DFT results

BaSn2I6 (barium tin iodide) in R-3m; rVV10; enthalpy of formation -1.27 eV/atom
SrPt2SiAl in I-4m2; r2SCAN; enthalpy of formation -0.99 eV/atom
Ga4GeSb2Te in I-42m; LDA; enthalpy of formation -0.16 eV/atom
ZrNbAs (zirconium niobium arsenide) in I4/mmm; optB88-vdW; enthalpy of formation -0.82 eV/atom
Hf2NbSb (hafnium niobium antimonide) in P4/mmm; HSE06 (remark: doubtful: it includes the strain energy of another functional's geometry); enthalpy of formation -0.41 eV/atom
Hf2ZrTi3Al6 in C2/m; LAK (remark: doubtful: it includes the strain energy of another functional's geometry); enthalpy of formation -0.41 eV/atom
Mg2Na2PSb in P4mm; AM05; enthalpy of formation -0.51 eV/atom
CrRh2 intermetallic in C2/m; vdW-DF-cx (remark: doubtful: it includes the strain energy of another functional's geometry); enthalpy of formation -0.04 eV/atom
MgTlBiCl6 (magnesium thallium bismuth chloride) in P312; PBEsol; enthalpy of formation -1.33 eV/atom
Y6C2NO3 in C2/m; r2SCAN; enthalpy of formation -2.23 eV/atom
Fe5In intermetallic in P-3m1; PBEsol; enthalpy of formation 0.12 eV/atom
LaTaAsO in P4/nmm; r2SCAN; enthalpy of formation -2.10 eV/atom
CaIrAs (calcium iridium arsenide) in P-6m2; LDA (remark: doubtful: it includes the strain energy of another functional's geometry); enthalpy of formation -0.64 eV/atom
KCsC8N6 in Cm; AM05; enthalpy of formation 0.20 eV/atom
Sc3BC3 in P4/mmm; PBEsol; enthalpy of formation -0.58 eV/atom
Hf3TaIn8 intermetallic in I4/mmm; r²SCAN+SOC; enthalpy of formation -0.13 eV/atom
AuAsSe4 in P-1; rVV10; enthalpy of formation 0.09 eV/atom
B4NP2As in Pmm2; r²SCAN+rVV10+SOC; enthalpy of formation -0.21 eV/atom
CrCdInF6 (chromium cadmium indium fluoride) in P312; PBEsol; enthalpy of formation -2.23 eV/atom
Mn3B4 in Immm; r²SCAN-L; enthalpy of formation -0.40 eV/atom [experimental value: formation enthalpy = -236.4 kJ/mol (orthorhombic, 298 K)]
Sn2OFBr in Cmme; PBEsol; enthalpy of formation -1.51 eV/atom
TlLi2AsS4 in I-42m; r2SCAN; enthalpy of formation -0.78 eV/atom
Al2AgPt2Zr3Mg in Amm2; r²SCAN+SOC (remark: doubtful: it includes the strain energy of another functional's geometry); enthalpy of formation -0.74 eV/atom
chalcopyrite beryllium silicon nitride; LDA; enthalpy of formation -1.57 eV/atom